[PBEsol] PbHgS2 in P4/mmm: elastic Debye temperature = 202.7 K
[PBEsol] Br2I2Rb2Sn in #139: elastic Debye temperature = 115.7 K
[r²SCAN] Mo5Ta2 in #12, on the lattice of V2Mo5: elastic Debye temperature = 446.1 K
[r²SCAN] HfK2Li2Te4 in #12: elastic Debye temperature = 194.9 K
[PBEsol] BiAsO4 in I41/amd: elastic Debye temperature = 319.1 K
[PBEsol] In2MgTe4 in #40: elastic Debye temperature = 158.6 K
[PBEsol] Br2Cl4CsRb in #166: elastic Debye temperature = 140.3 K
[PBEsol] Ba4CuPdSi6 in Fmm2: elastic Debye temperature = 299.1 K
[r²SCAN] NiOs2W in #123: elastic Debye temperature = 431.0 K
[PBEsol] HfLaP2 in #166: elastic Debye temperature = 355.2 K
[r²SCAN] CoGe2 in #64: elastic Debye temperature = 425.6 K
[PBEsol] Hf4IrZn3 in #47: elastic Debye temperature = 226.2 K
[r²SCAN] NbW5 in #12: elastic Debye temperature = 372.4 K
[r2SCAN+D3(BJ)] As2Ga2Se3Te3 in #10: elastic Debye temperature = 212.0 K
[PBEsol] BiCa2I in #166, on the lattice of Sr2BiI: elastic Debye temperature = 121.7 K
[PBEsol] Al2S2Se3 in #8, on the lattice of Ga2Se3S2: elastic Debye temperature = 291.7 K, hole mass (harmonic mean over directions) = 2.642 m_e
[PBEsol] GeInSc in #63: elastic Debye temperature = 274.9 K
[PBEsol] La4PSTe2 in #10: elastic Debye temperature = 263.2 K
[r²SCAN] RhSbS in Pmn21, on the lattice of RhAsS: elastic Debye temperature = 408.1 K
[r²SCAN] HfNi3PdSb4Ti2 in #6: elastic Debye temperature = 292.8 K
[PET-OMat-S (machine-learned potential)] Al4NP2Sb in Amm2: elastic Debye temperature = 416.9 K
[LDA] 4H-SiC in P63mc: elastic Debye temperature = 1164 K [lab value: Debye temperature = 1300 K (4H, 300 K)]
[r²SCAN] Al6Ge5 in #167: elastic Debye temperature = 432.0 K
[PBEsol] Ag2HfRb2Se4 in #21: elastic Debye temperature = 161.0 K